1. free-standing (110) slab of polar orthorhombic (Pca21) HfO2 with 8 cation layers, polar c axis, 3 NH substituting for O per face in a 36 Å² surface cell: HSE06 on r2SCAN+rVV10 geometries (remark: not checked against measurements; sensitive to the arrangement of H; the k-mesh can miss a band edge) electron affinity from the bulk CBM, averaged over both surfaces 0.69 eV
2. a free-standing (011) film of 8 cation layers cut from polar orthorhombic (Pca21) Hf0.5Zr0.5O2, polar axis c, Hf and Zr in alternate planes, with 3 H2O taken up on each face per 37 Å² cell: r2SCAN+rVV10 (remark: not checked against measurements; sensitive to the arrangement of H; the k-mesh can miss a band edge) electron affinity χ of the positively poled surface, referenced to the bulk conduction band minimum 0.94 eV, bulk-referenced electron affinity (negative polarization face) 3.24 eV